Computed values

Q: What does r2SCAN+SOC give for BaAu₂Ga₂ in P4/nmm, No. 129?
A: The density of states N(E) averaged over approximately EF ± 0.4 eV is 0.508 states/eV per atom.

Task: estimate the r2SCAN result for a neutral phosphorus-on-copper antisite (P_Cu) (next to 12 Cu) in Cu₇P in Fm3̄m, No. 225 (32-atom host supercell).
Answer: density of states N(E) averaged over approximately EF ± 0.4 eV 0.268 states/eV per atom

Task: estimate the BEEF-vdW result for a thin (100)-oriented layer of Ir₄Al (t_film ≈ 9 Å, surface ∥ parent {310}_cubic, outermost Ir → Co).
Answer: magnetic moment per atom 0.3 μ_B/atom

Q: What does HSE12s give for Ba₃NiO₄ in R3̄c, No. 167?
A: The calculated largest gap near EF is 3.981 eV, the calculated HOMO-LUMO gap is 3.981 eV and the largest local spin magnetic moment μ_spin is 1.657 Bohr magnetons.

Q: What does r2SCAN+D3(BJ) give for Ta₃In(110) in P4/mmm, No. 123 (12.1 Å slab)?
A: The E_surf is 2.5 J/m^2.

Q: What does PBEsol give for In₂Ge(110) in Fm3̄m, No. 225 (4.8 Å slab)?
A: The vacuum work function is 4.3 eV.

Q: What does r2SCAN give for a tungsten-on-molybdenum substitution (W_Mo) in D019 MoCo₃ (doped with 16.7% tungsten)?
A: The density of states N(E) averaged over approximately EF ± 0.4 eV is 0.692 states/eV per atom, the spin polarisation near the Fermi level is 0.65 %, the net magnetic moment of the simulation cell (spin only) is 11.55 Bohr magnetons and the largest local spin magnetic moment μ_spin is 0.831 Bohr magnetons.

Task: estimate the PBEsol result for Hf2VTa6C6 in Immm.
Answer: formation energy per atom -0.7 eV per atom

Task: estimate the r2SCAN+SOC result for Pt₂Cu₁₃(010) in P1̄, No. 2 (10.7 Å slab) (remark: doubtful: it includes the strain energy of another functional's geometry).
Answer: E_surf 2.0 J/m^2

Task: estimate the rev-vdW-DF2+U+SOC result for GdFe₂B₂(101) in I4/mmm, No. 139 (10.0 Å slab).
Answer: calculated Eg 0.0 eV

Task: estimate the PET-OMat-S (machine-learned potential) result for a neutral nickel-on-aluminum antisite (Ni_Al) (next to 8 Al and 4 Mo) in Mo₂NiAl₅ in P4/mmm, No. 123 (pure-element reservoirs, 32-atom supercell).
Answer: formation enthalpy 0.8 eV

Q: What does AM05 give for Mg₃TiNi₄(110) in P4/mmm, No. 123 (10.5 Å slab)?
A: The vacuum work function is 3.6 eV.

Q: What does GAM give for La₃IrPt₂(100) in C2/m, No. 12 (6.9 Å slab) (remark: doubtful)?
A: The density of states N(E) averaged over approximately EF ± 0.2 eV is 0.805 states/eV per atom.

Task: estimate the HSEsol result for an arsenic-on-tellurium substitution (As_Te) in Ra₂TeF₂ in I4/mmm, No. 139 (on 1 of 5 sublattice sites) (remark: doubtful: the cell's symmetry or starting geometry may have kept it from a lower structure).
Answer: calculated HOMO-LUMO gap 0.000 eV

Task: estimate the PBEsol result for a neutral iron vacancy defect (Vac_Fe) in FeCoAl₂ in P4/mmm, No. 123 (biaxially strained by +2.25% in the (001) plane, supercell of 32 atoms, pure-element chemical potentials).
Answer: formation enthalpy 1.2 eV

Q: What does HSE06 give for HfCo₆Ga₅(010) in Cmmm, No. 65 (6.1 Å slab)?
A: The calculated Eg is 0.0 eV.

Q: What does HSE06 give for Bi substituting for Sn in Zr6PdSn2 in P31m (1 in 6)?
A: The substitution energy E_sub is 0.2 eV.

Q: What does v2-sregTM give for a thin (001)-oriented layer of LaCuIn₂ (ca. 11 Å thick, in the ordered crystal's own setting, outermost In sites occupied by Cd)?
A: The calculated Eg is 0.0 eV.

Task: estimate the LDA result for a 2D form of HfTaSe₂Te₂ in Cm, No. 8 (3L) (remark: doubtful).
Answer: vacuum work function 4.6 eV

Q: What does r2SCAN give for Zr4Ti2NbBi in Amm2?
A: The crystallographic density Dx is 7.459 g/cm³, the mean NN distance is 2.917 angstrom, the a is 4.792 angstrom, the lattice parameter b is 6.915 angstrom, the c-axis length is 10.25 angstrom and the Ti–neighbour distance averaged over the 10 closest atoms is 3.030 angstrom.

Task: estimate the PBEsol result for UHg₂(112̄0) in P6/mmm, No. 191 (10.1 Å slab).
Answer: vacuum work function 4.1 eV

Q: What does PBEsol give for Sr₂Au₂Sb in P4/mbm, No. 127?
A: The density of states N(E) averaged over approximately EF ± 0.4 eV is 0.431 states/eV per atom, the G_VRH is 21.58 GPa, the VRH-averaged elastic modulus E is 57.02 GPa, the C11 is 77.35 GPa, the C12 is 43.77 GPa and the C13 is 38.36 GPa.

Q: What does r2SCAN give for a thin (112̄0)-oriented layer of CuCoS₂ (with a thickness of about 12 Å, orientation given in the ordered crystal's own axes)?
A: The E_vac − E_CBM is 5.2 eV.

Task: estimate the r2SCAN result for a neutral vanadium-on-tungsten antisite (14-fold site) in V₄W₅ in I4/mmm, No. 139 (27-atom host supercell).
Answer: average outward relaxation of the first-neighbor shell around the defect -0.013 angstrom and max. displacement of host atoms 0.020 angstrom

Q: What does PBEsol give for neutral interstitial bismuth (Biᵢ) in Hf₅Bi₄ in I4/m, No. 87 (27-atom host supercell)?
A: The density of states N(E) averaged over approximately EF ± 0.4 eV is 0.790 states/eV per atom.

Task: estimate the r2SCAN result for a neutral Ga-on-Ir antisite in BaIrPtGa2 in P4/nmm (30-atom cell).
Answer: density of states N(E) averaged over approximately EF ± 0.4 eV 0.468 states/eV per atom

Task: estimate the HSE12s result for KNaLaNbO₅(100) in P4/nmm, No. 129 (5.8 Å slab).
Answer: calculated Eg 4.4 eV

Task: estimate the r2SCAN result for Al₂Ga₃Sb₃Se₃ in Pmm2, No. 25.
Answer: electron band mass 0.18 m_0

Q: What does HSE06 give for ScNbSi in I4/mmm, No. 139?
A: The density of states N(E) averaged over approximately EF ± 0.4 eV is 0.710 states/eV per atom.

Q: What does PBEsol give for beta-osmium tetraphosphide?
A: The median energy of optical transitions is 4.129 eV.

Q: What does PBEsol give for Ba2ZrCrO6 in I4/mmm?
A: The density of states N(E) averaged over approximately EF ± 0.4 eV is 0.313 states/eV per atom, the spin polarisation near the Fermi level is 99.91 % and the largest local spin magnetic moment μ_spin is 1.694 Bohr magnetons.

Task: estimate the HSE06 result for the (100) surface of CrFe2Rh in I4/mmm (3.6 Å film).
Answer: magnetic moment per atom 2.7 μ_B/atom